DFT results

[r2SCAN meta-GGA] tetragonal LiWH₄ (I4₁/amd, No. 141): highest zone-centre vibrational wavenumber excluding the longitudinal-optical (LO) shift = 1699 cm^-1, wavenumber of the softest optical phonon = -114 cm^-1
[r2SCAN meta-GGA] cubic ScNiOsH₆ (F4̄3m, No. 216): highest zone-centre vibrational wavenumber excluding the longitudinal-optical (LO) shift = 2103 cm^-1, wavenumber of the softest optical phonon = -335 cm^-1
[r2SCAN meta-GGA] monoclinic CsWO₃(OH) (P2₁, No. 4): highest zone-centre vibrational wavenumber excluding the longitudinal-optical (LO) shift = 3125 cm^-1, absolute Raman efficiency of the dominant line in the 700–1400 cm⁻¹ window = 297.7 10⁻⁹ per cm and steradian, differential Raman cross-section per unit volume summed over all non-LO lines between 700 and 1400 cm⁻¹ = 856.4 10⁻⁹ per cm and steradian, area of the most intense Raman band in the 700–1400 cm⁻¹ range as a percentage of the full-spectrum area = 20 %
[r2SCAN+rVV10] tetragonal Na₂LiBaH₄F (I4/mcm, No. 140): highest zone-centre vibrational wavenumber excluding the longitudinal-optical (LO) shift = 1138 cm^-1, frequency of the most intense Raman mode in the 120–400 cm⁻¹ range = 190 cm^-1, absolute Raman efficiency of the dominant line in the 120–400 cm⁻¹ window = 12.1 10⁻⁹ per cm and steradian, differential Raman cross-section per unit volume summed over all non-LO lines between 120 and 400 cm⁻¹ = 33.4 10⁻⁹ per cm and steradian, area of the most intense Raman band in the 120–400 cm⁻¹ range as a percentage of the full-spectrum area = 5 %
[r2SCAN meta-GGA] CsRbSeO4 (P-3m1): highest zone-centre vibrational wavenumber excluding the longitudinal-optical (LO) shift = 908 cm^-1, position of the strongest IR band = 834 cm^-1, ratio of strongest-line to total infrared intensity (I_max/I_tot) = 44 %, IR intensity of the strongest mode = 942 km/mol per formula unit, volume-normalised total infrared band strength = 14.81 km/mol per Å³
[r2SCAN+rVV10] orthorhombic Li₂ZnGeO₄ (Pmn2₁, No. 31): highest zone-centre vibrational wavenumber excluding the longitudinal-optical (LO) shift = 766 cm^-1, frequency ω of the phonon with the highest Raman intensity = 742 cm^-1, scattering efficiency S of the strongest band at Raman shifts above 50 cm⁻¹ = 79.6 10⁻⁹ per cm and steradian, total Raman efficiency S_tot for shifts above 50 cm⁻¹ without LO lines = 212.1 10⁻⁹ per cm and steradian, contribution of the strongest Raman mode to the total peak area above 50 cm⁻¹ (without longitudinal optical modes) = 38 %
[r2SCAN meta-GGA] RhPdH2 (R-3m): highest zone-centre vibrational wavenumber excluding the longitudinal-optical (LO) shift = 725 cm^-1, wavenumber of the softest optical phonon = 63 cm^-1, vibrational frequency of hydrogen moving in phase with its own copies = 552 cm^-1
[r2SCAN meta-GGA] orthorhombic ScCu₄Ga (Cmmm, No. 65): highest zone-centre vibrational wavenumber excluding the longitudinal-optical (LO) shift = 316 cm^-1, wavenumber of the softest optical phonon = 66 cm^-1, vibrational frequency of scandium moving in phase with its own copies = 159 cm^-1
[r2SCAN meta-GGA] Sr(IO3)2·H2O (C2/c): highest zone-centre vibrational wavenumber excluding the longitudinal-optical (LO) shift = 3592 cm^-1, frequency of the most intense Raman mode in the 700–1400 cm⁻¹ range = 755 cm^-1, absolute Raman efficiency of the dominant line in the 700–1400 cm⁻¹ window = 613.4 10⁻⁹ per cm and steradian, differential Raman cross-section per unit volume summed over all non-LO lines between 700 and 1400 cm⁻¹ = 1180.4 10⁻⁹ per cm and steradian, area of the most intense Raman band in the 700–1400 cm⁻¹ range as a percentage of the full-spectrum area = 34 %
[r2SCAN meta-GGA] cristobalite-type BPO₄ (I4̄, No. 82): highest zone-centre vibrational wavenumber excluding the longitudinal-optical (LO) shift = 1128 cm^-1, frequency ω of the phonon with the highest Raman intensity = 483 cm^-1, scattering efficiency S of the strongest band at Raman shifts above 50 cm⁻¹ = 63.7 10⁻⁹ per cm and steradian, total Raman efficiency S_tot for shifts above 50 cm⁻¹ without LO lines = 107.4 10⁻⁹ per cm and steradian, contribution of the strongest Raman mode to the total peak area above 50 cm⁻¹ (without longitudinal optical modes) = 59 %
[r2SCAN+rVV10] monoclinic InCl₃ (C2/m, No. 12): highest zone-centre vibrational wavenumber excluding the longitudinal-optical (LO) shift = 289 cm^-1, frequency of the most intense Raman mode in the 120–400 cm⁻¹ range = 273 cm^-1, absolute Raman efficiency of the dominant line in the 120–400 cm⁻¹ window = 377.2 10⁻⁹ per cm and steradian, differential Raman cross-section per unit volume summed over all non-LO lines between 120 and 400 cm⁻¹ = 478.5 10⁻⁹ per cm and steradian, area fraction of the most intense Raman band in the 120–400 cm⁻¹ range among all bands above 50 cm⁻¹ (excluding longitudinal modes) = 73 %
[r2SCAN+rVV10] rhombohedral TlSbF₆ (R3̄, No. 148): highest zone-centre vibrational wavenumber excluding the longitudinal-optical (LO) shift = 631 cm^-1, absolute Raman efficiency of the dominant line in the 120–400 cm⁻¹ window = 26.3 10⁻⁹ per cm and steradian, differential Raman cross-section per unit volume summed over all non-LO lines between 120 and 400 cm⁻¹ = 48.9 10⁻⁹ per cm and steradian, area of the most intense Raman band in the 120–400 cm⁻¹ range as a percentage of the full-spectrum area = 10 %
[r2SCAN meta-GGA] LiYFeH6 (F-43m): highest zone-centre vibrational wavenumber excluding the longitudinal-optical (LO) shift = 1829 cm^-1, wavenumber of the softest optical phonon = 210 cm^-1, vibrational frequency of hydrogen moving in phase with its own copies = 1234 cm^-1
[r2SCAN+rVV10] orthorhombic NaCl₃ (Pnma, No. 62): highest zone-centre vibrational wavenumber excluding the longitudinal-optical (LO) shift = 479 cm^-1
[r2SCAN meta-GGA] hexagonal Th₂ScGa₆ (P6/mmm, No. 191): highest zone-centre vibrational wavenumber excluding the longitudinal-optical (LO) shift = 296 cm^-1, wavenumber of the softest optical phonon = 31 cm^-1, vibrational frequency of scandium moving in phase with its own copies = 134 cm^-1
[r2SCAN+rVV10] ZnPO3I (P21): highest zone-centre vibrational wavenumber excluding the longitudinal-optical (LO) shift = 1230 cm^-1, frequency of the most intense Raman mode in the 120–400 cm⁻¹ range = 185 cm^-1, absolute Raman efficiency of the dominant line in the 120–400 cm⁻¹ window = 91.3 10⁻⁹ per cm and steradian, differential Raman cross-section per unit volume summed over all non-LO lines between 120 and 400 cm⁻¹ = 147.8 10⁻⁹ per cm and steradian, area of the most intense Raman band in the 120–400 cm⁻¹ range as a percentage of the full-spectrum area = 29 %
[r2SCAN meta-GGA] Cs3MgIBr4 (I4/mcm): highest zone-centre vibrational wavenumber excluding the longitudinal-optical (LO) shift = 316 cm^-1, frequency ω of the phonon with the highest Raman intensity = 160 cm^-1, scattering efficiency S of the strongest band at Raman shifts above 50 cm⁻¹ = 40.6 10⁻⁹ per cm and steradian, total Raman efficiency S_tot for shifts above 50 cm⁻¹ without LO lines = 94.5 10⁻⁹ per cm and steradian, area fraction of the strongest peak in the Raman spectrum = 43 %
[r2SCAN+rVV10] orthorhombic SnBrF (Pnma, No. 62): highest zone-centre vibrational wavenumber excluding the longitudinal-optical (LO) shift = 425 cm^-1, frequency of the most intense Raman mode in the 120–400 cm⁻¹ range = 148 cm^-1, absolute Raman efficiency of the dominant line in the 120–400 cm⁻¹ window = 1077.7 10⁻⁹ per cm and steradian, differential Raman cross-section per unit volume summed over all non-LO lines between 120 and 400 cm⁻¹ = 2117.2 10⁻⁹ per cm and steradian, area of the most intense Raman band in the 120–400 cm⁻¹ range as a percentage of the full-spectrum area = 33 %
[r2SCAN+rVV10] cotunnite-type SnCl₂: highest zone-centre vibrational wavenumber excluding the longitudinal-optical (LO) shift = 254 cm^-1, frequency ω of the phonon with the highest Raman intensity = 202 cm^-1, scattering efficiency S of the strongest band at Raman shifts above 50 cm⁻¹ = 634.0 10⁻⁹ per cm and steradian, total Raman efficiency S_tot for shifts above 50 cm⁻¹ without LO lines = 2389.2 10⁻⁹ per cm and steradian, contribution of the strongest Raman mode to the total peak area above 50 cm⁻¹ (without longitudinal optical modes) = 27 %
[r2SCAN+rVV10] cubic LiRaF₃ (Pm3̄m, No. 221): highest zone-centre vibrational wavenumber excluding the longitudinal-optical (LO) shift = 349 cm^-1, position of the strongest IR band = 349 cm^-1, ratio of strongest-line to total infrared intensity (I_max/I_tot) = 54 %, IR intensity of the strongest mode = 745 km/mol per formula unit, volume-normalised total infrared band strength = 20.69 km/mol per Å³
[r2SCAN meta-GGA] orthorhombic YRh₂Zn₃ (Cmmm, No. 65): highest zone-centre vibrational wavenumber excluding the longitudinal-optical (LO) shift = 287 cm^-1, wavenumber of the softest optical phonon = -24 cm^-1
[r2SCAN meta-GGA] rhombohedral AuTi₅N₄ (R3̄m, No. 166): highest zone-centre vibrational wavenumber excluding the longitudinal-optical (LO) shift = 582 cm^-1, wavenumber of the softest optical phonon = 66 cm^-1, root-mean-square vibrational frequency = 367 cm^-1
[r2SCAN meta-GGA] cubic LiSi₈ (P4̄3m, No. 215): highest zone-centre vibrational wavenumber excluding the longitudinal-optical (LO) shift = 519 cm^-1, wavenumber of the softest optical phonon = 143 cm^-1, root-mean-square vibrational frequency = 341 cm^-1
[r2SCAN+rVV10] Cs2SF6 (P-3m1): highest zone-centre vibrational wavenumber excluding the longitudinal-optical (LO) shift = 527 cm^-1
[r2SCAN meta-GGA] tetragonal TlCu₂Te₂ (I4/mmm, No. 139): highest zone-centre vibrational wavenumber excluding the longitudinal-optical (LO) shift = 176 cm^-1, wavenumber of the softest optical phonon = 32 cm^-1, vibrational frequency of thallium moving in phase with its own copies = 28 cm^-1
[r2SCAN+rVV10] SiCH2Br2 (C2221): highest zone-centre vibrational wavenumber excluding the longitudinal-optical (LO) shift = 3073 cm^-1, frequency of the most intense Raman mode in the 120–400 cm⁻¹ range = 176 cm^-1, absolute Raman efficiency of the dominant line in the 120–400 cm⁻¹ window = 110.6 10⁻⁹ per cm and steradian, differential Raman cross-section per unit volume summed over all non-LO lines between 120 and 400 cm⁻¹ = 140.4 10⁻⁹ per cm and steradian, area of the most intense Raman band in the 120–400 cm⁻¹ range as a percentage of the full-spectrum area = 15 %
[r2SCAN+rVV10] orthorhombic Pb₂OF₂ (Ibam, No. 72): highest zone-centre vibrational wavenumber excluding the longitudinal-optical (LO) shift = 506 cm^-1
[r2SCAN meta-GGA] tetragonal LaPt₂CdIn (I4̄m2, No. 119): highest zone-centre vibrational wavenumber excluding the longitudinal-optical (LO) shift = 160 cm^-1, wavenumber of the softest optical phonon = 54 cm^-1, vibrational frequency of lanthanum moving in phase with its own copies = 72 cm^-1
[r2SCAN meta-GGA] marcasite-type FeP₂ (Pnnm, No. 58): highest zone-centre vibrational wavenumber excluding the longitudinal-optical (LO) shift = 497 cm^-1, wavenumber of the softest optical phonon = 223 cm^-1, root-mean-square vibrational frequency = 331 cm^-1
[r2SCAN+rVV10] monoclinic CaWO₄ (P2/c, No. 13): highest zone-centre vibrational wavenumber excluding the longitudinal-optical (LO) shift = 916 cm^-1, frequency of the most intense Raman mode in the 120–400 cm⁻¹ range = 270 cm^-1, absolute Raman efficiency of the dominant line in the 120–400 cm⁻¹ window = 120.3 10⁻⁹ per cm and steradian, differential Raman cross-section per unit volume summed over all non-LO lines between 120 and 400 cm⁻¹ = 247.6 10⁻⁹ per cm and steradian, area of the most intense Raman band in the 120–400 cm⁻¹ range as a percentage of the full-spectrum area = 10 %; vs measured: CaWO4 (scheelite, I41/a): highest zone-centre phonon = 912 cm⁻¹ (single crystal, Raman, Ag mode)
[r2SCAN+rVV10] rhombohedral KHf₃Bi₅ (R3m, No. 160): highest zone-centre vibrational wavenumber excluding the longitudinal-optical (LO) shift = 186 cm^-1, wavenumber of the softest optical phonon = 42 cm^-1, vibrational frequency of potassium moving in phase with its own copies = 98 cm^-1
[r2SCAN meta-GGA] scheelite-type NaReO₄: highest zone-centre vibrational wavenumber excluding the longitudinal-optical (LO) shift = 991 cm^-1, frequency of the most intense Raman mode in the 120–400 cm⁻¹ range = 339 cm^-1, absolute Raman efficiency of the dominant line in the 120–400 cm⁻¹ window = 98.8 10⁻⁹ per cm and steradian, differential Raman cross-section per unit volume summed over all non-LO lines between 120 and 400 cm⁻¹ = 270.0 10⁻⁹ per cm and steradian, area of the most intense Raman band in the 120–400 cm⁻¹ range as a percentage of the full-spectrum area = 13 %